Relaxed structures from a DFT study of O on Si's site at the 30° Shockley partial in Si (Fd-3m)

They can include metastable forms and reference structures, such as a clean host or a free molecule. Learned potentials proposed many of the starting structures, and made any amorphous part.

The defect in the perfect supercell (OSi575, charge -1, net moment 1 μB), relaxed in r2SCAN:
576
Lattice="20.0042 -18.8602 0 20.0042 18.8602 0 0 0 15.3993" pbc="T T T"
Si 22.225 -15.715 -0.001
Si 15.558 -13.364 -0.001
Si 22.229 -13.357 -0.001
Si 17.78 -12.576 -0.001
Si 11.114 -10.218 0
Si 17.783 -10.218 0
Si 13.337 -9.432 0
Si 20.005 -9.431 0
Si 13.336 -7.074 0
Si 20.004 -7.073 0.001
Si 26.665 -7.059 0
Si 8.891 -6.286 0
Si 15.559 -6.287 0
Si 22.225 -6.287 0.002
Si 8.889 -3.928 0
Si 15.557 -3.929 0
Si 22.225 -3.929 0.001
Si 28.881 -3.921 0.007
Si 4.444 -3.141 0
Si 11.112 -3.142 0
Si 17.781 -3.145 0
Si 24.446 -3.143 0
Si 4.445 -0.783 -0.001
Si 11.112 -0.785 0
Si 17.781 -0.788 0.001
Si 24.447 -0.785 0.001
Si 31.103 -0.785 0
Si 6.667 0.004 -0.001
Si 13.335 0.001 0
Si 20.004 -0.002 0.001
Si 26.67 0.001 0.001
Si 6.668 2.362 -0.002
Si 13.335 2.358 0
Si 20.004 2.356 0.001
Si 26.67 2.358 0.001
Si 15.563 3.131 0.005
Si 22.227 3.143 0.001
Si 28.893 3.143 0.002
Si 15.568 5.484 0.007
Si 22.228 5.5 0.001
Si 28.894 5.5 0.001
Si 17.786 6.282 0.001
Si 24.451 6.287 0.001
Si 31.118 6.284 0
Si 17.789 8.639 -0.001
Si 24.451 8.645 0.001
Si 20.011 9.428 0.001
Si 26.674 9.43 0
Si 20.024 11.786 0.007
Si 26.673 11.788 0.001
Si 22.24 12.575 0.004
Si 22.226 14.933 0
Si 32.249 -6.301 1.695
Si 18.889 -15.72 1.923
Si 18.893 -13.362 1.924
Si 25.565 -13.354 1.923
Si 14.447 -12.577 1.924
Si 21.116 -12.574 1.924
Si 14.448 -10.219 1.924
Si 21.12 -10.216 1.924
Si 27.793 -10.206 1.916
Si 10.003 -9.431 1.925
Si 16.671 -9.432 1.925
Si 23.343 -9.428 1.923
Si 30.016 -9.414 1.908
Si 10.002 -7.073 1.925
Si 16.67 -7.074 1.925
Si 23.336 -7.07 1.929
Si 30.014 -7.055 1.873
Si 12.224 -6.287 1.925
Si 18.893 -6.288 1.926
Si 25.556 -6.285 1.927
Si 5.555 -3.927 1.925
Si 12.223 -3.929 1.925
Si 18.892 -3.931 1.926
Si 25.555 -3.927 1.928
Si 32.215 -3.943 1.873
Si 34.44 -3.158 1.908
Si 7.778 -3.14 1.925
Si 14.445 -3.143 1.925
Si 21.114 -3.145 1.926
Si 27.775 -3.138 1.926
Si 1.107 -0.786 1.923
Si 7.778 -0.782 1.924
Si 14.446 -0.785 1.925
Si 21.115 -0.787 1.926
Si 27.779 -0.783 1.928
Si 34.445 -0.798 1.916
Si 3.331 0.002 1.924
Si 10.001 0.005 1.924
Si 16.67 -0.004 1.928
Si 23.337 -0.001 1.926
Si 30.002 0.002 1.927
Si 36.667 -0.007 1.92
Si 3.333 2.36 1.924
Si 10.001 2.363 1.923
Si 16.671 2.352 1.93
Si 23.338 2.357 1.926
Si 30.002 2.357 1.929
Si 36.671 2.351 1.923
Si 5.556 3.148 1.923
Si 18.893 3.142 1.926
Si 25.561 3.144 1.926
Si 32.227 3.136 1.923
Si 12.223 3.153 1.922
Si 12.221 5.513 1.917
Si 18.895 5.499 1.927
Si 25.561 5.501 1.926
Si 32.229 5.495 1.924
Si 7.783 6.296 1.92
Si 14.449 6.284 1.923
Si 21.117 6.286 1.927
Si 27.784 6.286 1.927
Si 14.455 8.641 1.927
Si 21.118 8.644 1.927
Si 27.785 8.644 1.926
Si 16.676 9.427 1.923
Si 23.34 9.431 1.926
Si 16.677 11.783 1.927
Si 23.344 11.789 1.93
Si 18.897 12.573 1.923
Si 25.564 12.576 1.927
Si 18.881 14.931 1.917
Si 21.107 15.716 1.922
Si 13.315 11.802 3.748
Si 20.002 -16.504 3.849
Si 22.225 -15.716 3.849
Si 15.558 -13.364 3.849
Si 22.229 -13.358 3.849
Si 17.781 -12.576 3.849
Si 24.452 -12.57 3.848
Si 11.115 -10.219 3.85
Si 17.783 -10.218 3.849
Si 24.457 -10.212 3.848
Si 13.337 -9.432 3.85
Si 20.007 -9.432 3.849
Si 26.682 -9.425 3.845
Si 13.335 -7.074 3.849
Si 26.691 -7.067 3.841
Si 15.557 -6.288 3.849
Si 28.922 -6.287 3.829
Si 8.889 -3.927 3.85
Si 15.556 -3.93 3.85
Si 28.896 -3.93 3.843
Si 35.551 -3.932 3.84
Si 31.126 -3.17 3.829
Si 4.44 -3.141 3.849
Si 11.112 -3.14 3.85
Si 4.443 -0.784 3.849
Si 11.112 -0.782 3.849
Si 31.119 -0.806 3.841
Si 37.78 -0.789 3.847
Si 6.666 0.004 3.849
Si 13.334 0.005 3.849
Si 33.339 -0.012 3.845
Si 33.338 2.348 3.848
Si 6.668 2.362 3.849
Si 13.333 2.364 3.848
Si 35.56 3.137 3.848
Si 8.89 3.15 3.849
Si 8.892 5.509 3.847
Si 11.114 6.298 3.846
Si 31.118 6.283 3.85
Si 11.112 8.657 3.84
Si 13.334 9.445 3.836
Si 26.674 9.432 3.85
Si 15.544 12.57 3.835
Si 22.22 14.933 3.848
Si 17.771 15.713 3.846
Si 19.999 18.858 3.848
Si 20.004 -7.074 3.853
Si 8.893 -6.285 3.85
Si 22.227 -6.288 3.854
Si 22.225 -3.93 3.852
Si 17.779 -3.146 3.85
Si 24.448 -3.144 3.852
Si 17.781 -0.789 3.851
Si 24.449 -0.787 3.852
Si 20.003 -0.001 3.85
Si 26.671 0.001 3.852
Si 20.004 2.356 3.85
Si 26.672 2.358 3.852
Si 15.557 3.147 3.852
Si 22.226 3.143 3.85
Si 28.895 3.142 3.854
Si 15.556 5.506 3.853
Si 22.228 5.501 3.851
Si 28.895 5.499 3.853
Si 17.781 6.287 3.85
Si 24.45 6.288 3.85
Si 17.781 8.645 3.851
Si 24.451 8.646 3.85
Si 20.004 9.432 3.85
Si 20 11.79 3.853
Si 26.675 11.79 3.851
Si 22.224 12.575 3.852
Si 18.89 -15.719 5.774
Si 18.894 -13.361 5.774
Si 25.564 -13.355 5.774
Si 14.447 -12.578 5.774
Si 21.117 -12.573 5.774
Si 14.448 -10.22 5.774
Si 21.121 -10.215 5.774
Si 27.79 -10.209 5.774
Si 10.004 -9.431 5.774
Si 16.671 -9.433 5.774
Si 23.345 -9.429 5.774
Si 10.004 -7.073 5.774
Si 16.667 -7.075 5.774
Si 23.351 -7.071 5.774
Si 30.014 -7.063 5.774
Si 12.226 -6.286 5.774
Si 18.889 -6.29 5.774
Si 25.581 -6.288 5.774
Si 32.244 -6.297 5.774
Si 5.553 -3.926 5.774
Si 12.223 -3.928 5.774
Si 18.89 -3.933 5.774
Si 25.566 -3.931 5.774
Si 32.223 -3.94 5.774
Si 34.446 -3.153 5.774
Si 7.777 -3.14 5.774
Si 14.445 -3.141 5.774
Si 21.112 -3.145 5.774
Si 27.791 -3.149 5.774
Si 1.107 -0.786 5.774
Si 7.778 -0.782 5.774
Si 14.445 -0.783 5.774
Si 21.114 -0.787 5.774
Si 27.786 -0.791 5.774
Si 34.447 -0.795 5.774
Si 3.33 0.001 5.774
Si 10.001 0.005 5.774
Si 16.668 0 5.774
Si 23.336 0 5.774
Si 30.014 -0.02 5.774
Si 36.669 -0.006 5.774
Si 30.008 2.343 5.774
Si 3.333 2.359 5.774
Si 10.001 2.364 5.774
Si 16.669 2.358 5.774
Si 23.338 2.357 5.774
Si 36.672 2.353 5.774
Si 5.556 3.147 5.774
Si 18.892 3.143 5.774
Si 25.56 3.146 5.774
Si 32.229 3.135 5.774
Si 12.223 3.152 5.774
Si 12.222 5.511 5.774
Si 18.892 5.501 5.774
Si 25.561 5.502 5.774
Si 32.229 5.494 5.774
Si 7.782 6.294 5.774
Si 14.442 6.304 5.774
Si 21.115 6.288 5.774
Si 27.784 6.29 5.774
Si 21.116 8.646 5.774
Si 27.785 8.646 5.774
Si 14.437 8.668 5.774
Si 10.009 9.439 5.774
Si 16.666 9.434 5.774
Si 23.339 9.432 5.774
Si 16.645 11.79 5.774
Si 23.338 11.79 5.774
Si 18.876 12.574 5.774
Si 25.561 12.576 5.774
Si 18.883 14.931 5.774
Si 21.108 15.716 5.774
Si 20.002 -16.504 7.7
Si 22.225 -15.716 7.7
Si 15.558 -13.364 7.7
Si 22.229 -13.358 7.7
Si 17.781 -12.576 7.699
Si 24.452 -12.57 7.7
Si 11.115 -10.219 7.699
Si 17.783 -10.218 7.699
Si 24.457 -10.212 7.701
Si 13.337 -9.432 7.699
Si 20.007 -9.432 7.699
Si 26.682 -9.425 7.704
Si 13.335 -7.074 7.699
Si 20.004 -7.074 7.696
Si 26.691 -7.067 7.707
Si 8.893 -6.285 7.698
Si 15.557 -6.288 7.699
Si 22.227 -6.288 7.694
Si 28.922 -6.287 7.72
Si 8.889 -3.927 7.699
Si 15.556 -3.93 7.699
Si 22.225 -3.93 7.697
Si 28.896 -3.93 7.706
Si 35.551 -3.932 7.708
Si 31.126 -3.17 7.72
Si 4.44 -3.141 7.7
Si 11.112 -3.14 7.699
Si 17.78 -3.146 7.698
Si 24.448 -3.144 7.696
Si 4.443 -0.784 7.7
Si 11.112 -0.782 7.699
Si 17.781 -0.789 7.697
Si 24.449 -0.786 7.697
Si 31.119 -0.806 7.707
Si 37.78 -0.789 7.702
Si 6.666 0.004 7.699
Si 13.334 0.005 7.7
Si 20.003 -0.001 7.699
Si 26.671 0.001 7.696
Si 33.339 -0.012 7.703
Si 33.338 2.348 7.701
Si 6.668 2.362 7.7
Si 13.333 2.364 7.7
Si 20.004 2.356 7.698
Si 26.671 2.358 7.697
Si 15.557 3.147 7.697
Si 22.226 3.143 7.698
Si 28.895 3.142 7.694
Si 35.56 3.137 7.7
Si 8.89 3.15 7.7
Si 8.892 5.509 7.702
Si 15.556 5.506 7.696
Si 22.228 5.501 7.698
Si 28.895 5.499 7.696
Si 11.114 6.298 7.702
Si 17.781 6.288 7.698
Si 24.45 6.288 7.698
Si 31.118 6.283 7.699
Si 17.781 8.645 7.697
Si 24.451 8.645 7.698
Si 11.112 8.657 7.709
Si 13.334 9.445 7.713
Si 20.004 9.432 7.698
Si 26.674 9.432 7.699
Si 20 11.79 7.696
Si 26.675 11.79 7.697
Si 15.544 12.57 7.713
Si 22.224 12.575 7.697
Si 22.22 14.933 7.7
Si 17.771 15.713 7.702
Si 19.999 18.858 7.7
Si 13.315 11.803 7.801
Si 18.889 -15.72 9.625
Si 18.893 -13.362 9.624
Si 25.565 -13.354 9.626
Si 14.447 -12.577 9.624
Si 21.116 -12.573 9.625
Si 14.448 -10.219 9.624
Si 21.12 -10.216 9.624
Si 27.793 -10.206 9.632
Si 10.003 -9.431 9.623
Si 16.671 -9.432 9.624
Si 23.343 -9.428 9.626
Si 30.016 -9.414 9.641
Si 10.002 -7.073 9.624
Si 16.67 -7.074 9.623
Si 23.336 -7.07 9.619
Si 12.224 -6.287 9.624
Si 18.893 -6.288 9.622
Si 25.556 -6.285 9.622
Si 5.555 -3.927 9.623
Si 12.223 -3.929 9.624
Si 18.892 -3.931 9.623
Si 25.555 -3.927 9.62
Si 34.44 -3.158 9.64
Si 7.778 -3.14 9.624
Si 14.445 -3.143 9.623
Si 21.114 -3.145 9.622
Si 27.775 -3.138 9.623
Si 1.107 -0.786 9.626
Si 7.778 -0.782 9.624
Si 14.446 -0.785 9.623
Si 21.115 -0.787 9.623
Si 27.779 -0.783 9.62
Si 34.445 -0.798 9.632
Si 3.331 0.002 9.625
Si 10.001 0.005 9.624
Si 16.67 -0.004 9.621
Si 23.337 -0.001 9.622
Si 30.002 0.002 9.622
Si 36.667 -0.007 9.628
Si 3.334 2.36 9.625
Si 10.001 2.363 9.626
Si 16.671 2.352 9.618
Si 23.338 2.357 9.623
Si 30.002 2.357 9.619
Si 36.671 2.351 9.626
Si 5.556 3.148 9.625
Si 18.893 3.142 9.623
Si 25.561 3.144 9.622
Si 32.227 3.136 9.626
Si 12.223 3.153 9.627
Si 12.221 5.513 9.631
Si 18.895 5.499 9.621
Si 25.561 5.501 9.623
Si 32.229 5.495 9.624
Si 7.783 6.296 9.628
Si 14.45 6.284 9.626
Si 21.117 6.286 9.622
Si 27.784 6.286 9.622
Si 14.455 8.641 9.622
Si 21.118 8.644 9.621
Si 27.785 8.644 9.623
Si 16.676 9.427 9.626
Si 23.34 9.431 9.622
Si 16.677 11.783 9.621
Si 23.344 11.789 9.618
Si 18.897 12.573 9.625
Si 25.564 12.576 9.621
Si 18.881 14.931 9.631
Si 21.107 15.716 9.626
Si 30.014 -7.055 9.675
Si 32.215 -3.943 9.675
Si 32.249 -6.301 9.854
Si 22.225 -15.715 11.55
Si 15.558 -13.364 11.549
Si 22.229 -13.357 11.55
Si 17.78 -12.576 11.549
Si 11.114 -10.218 11.549
Si 17.783 -10.218 11.549
Si 13.337 -9.432 11.549
Si 20.005 -9.431 11.549
Si 13.336 -7.074 11.549
Si 20.004 -7.073 11.548
Si 26.665 -7.059 11.548
Si 8.891 -6.286 11.549
Si 15.559 -6.287 11.549
Si 22.225 -6.287 11.547
Si 8.889 -3.928 11.549
Si 15.557 -3.929 11.548
Si 22.225 -3.929 11.548
Si 28.881 -3.921 11.542
Si 4.444 -3.141 11.549
Si 11.112 -3.142 11.549
Si 17.78 -3.145 11.548
Si 24.446 -3.143 11.548
Si 4.445 -0.783 11.549
Si 11.112 -0.785 11.549
Si 17.781 -0.788 11.548
Si 24.447 -0.785 11.548
Si 31.102 -0.785 11.548
Si 6.667 0.004 11.549
Si 13.335 0.001 11.549
Si 20.004 -0.002 11.548
Si 26.67 0.001 11.548
Si 13.335 2.358 11.548
Si 20.004 2.356 11.548
Si 26.67 2.358 11.548
Si 15.563 3.131 11.544
Si 22.227 3.143 11.548
Si 28.893 3.143 11.547
Si 15.568 5.484 11.542
Si 22.228 5.5 11.548
Si 28.894 5.5 11.548
Si 17.786 6.282 11.547
Si 24.45 6.287 11.548
Si 31.118 6.284 11.549
Si 17.789 8.639 11.549
Si 24.451 8.645 11.548
Si 20.011 9.428 11.547
Si 26.674 9.43 11.548
Si 20.024 11.786 11.541
Si 26.673 11.788 11.548
Si 22.24 12.575 11.544
Si 22.226 14.933 11.548
Si 20.002 -16.504 11.55
Si 24.451 -12.567 11.55
Si 24.459 -10.21 11.551
Si 26.68 -9.416 11.556
Si 28.88 -6.275 11.587
Si 35.544 -3.934 11.575
Si 31.101 -3.134 11.586
Si 37.78 -0.79 11.554
Si 33.33 -0.013 11.556
Si 40.003 -0.001 11.551
Si 33.337 2.346 11.551
Si 6.668 2.362 11.55
Si 35.558 3.138 11.55
Si 8.89 3.151 11.551
Si 8.893 5.509 11.555
Si 11.111 6.305 11.559
Si 11.112 8.665 11.575
Si 13.356 9.383 11.565
Si 15.611 12.571 11.565
Si 17.765 15.713 11.559
Si 13.447 11.709 11.84
Si 18.885 -15.722 13.474
Si 18.892 -13.363 13.474
Si 25.57 -13.347 13.474
Si 14.446 -12.576 13.474
Si 21.114 -12.574 13.474
Si 14.448 -10.218 13.474
Si 21.118 -10.216 13.474
Si 27.824 -10.178 13.474
Si 10.003 -9.431 13.474
Si 16.671 -9.432 13.474
Si 23.34 -9.427 13.474
Si 30.028 -9.303 13.474
Si 10.002 -7.073 13.474
Si 16.67 -7.074 13.474
Si 23.334 -7.069 13.474
Si 30.095 -6.921 13.474
Si 12.225 -6.287 13.474
Si 18.892 -6.288 13.474
Si 25.553 -6.283 13.474
Si 32.116 -4.061 13.473
Si 5.555 -3.928 13.474
Si 12.223 -3.929 13.474
Si 18.891 -3.93 13.474
Si 25.556 -3.925 13.474
Si 34.341 -3.206 13.474
Si 7.778 -3.142 13.474
Si 14.446 -3.143 13.474
Si 21.114 -3.144 13.474
Si 27.778 -3.14 13.474
Si 1.112 -0.784 13.474
Si 7.778 -0.784 13.474
Si 14.446 -0.785 13.474
Si 21.115 -0.787 13.474
Si 27.777 -0.784 13.474
Si 34.43 -0.836 13.474
Si 3.334 0.004 13.474
Si 10.001 0.002 13.474
Si 16.671 -0.003 13.474
Si 23.337 0 13.474
Si 29.999 0.005 13.474
Si 36.65 -0.017 13.474
Si 36.667 2.344 13.474
Si 3.336 2.362 13.474
Si 10.001 2.359 13.474
Si 16.672 2.353 13.474
Si 23.337 2.357 13.474
Si 30.001 2.359 13.474
Si 12.224 3.144 13.474
Si 18.894 3.14 13.474
Si 25.56 3.144 13.474
Si 32.226 3.139 13.474
Si 5.559 3.154 13.474
Si 12.227 5.5 13.474
Si 18.896 5.498 13.474
Si 25.561 5.501 13.474
Si 32.228 5.497 13.474
Si 14.465 6.243 13.474
Si 7.787 6.316 13.474
Si 21.118 6.285 13.474
Si 27.784 6.286 13.474
Si 14.472 8.583 13.474
Si 21.12 8.643 13.474
Si 27.784 8.644 13.474
Si 16.681 9.423 13.474
Si 23.342 9.43 13.474
Si 16.737 11.785 13.474
Si 23.343 11.788 13.474
O 13.139 11.928 13.474
Si 18.94 12.572 13.474
Si 25.564 12.574 13.474
Si 18.895 14.93 13.474
Si 21.115 15.719 13.474
Si 13.447 11.709 15.108
Si 20.002 -16.504 15.398
Si 24.451 -12.568 15.397
Si 24.459 -10.21 15.397
Si 26.68 -9.416 15.391
Si 28.88 -6.275 15.361
Si 35.544 -3.934 15.373
Si 31.101 -3.135 15.362
Si 37.78 -0.79 15.393
Si 33.33 -0.013 15.391
Si 40.003 -0.001 15.397
Si 33.337 2.346 15.397
Si 35.558 3.138 15.397
Si 8.89 3.151 15.397
Si 8.892 5.509 15.393
Si 11.111 6.305 15.389
Si 11.112 8.665 15.372
Si 13.356 9.383 15.383
Si 15.611 12.571 15.383
Si 17.765 15.713 15.389
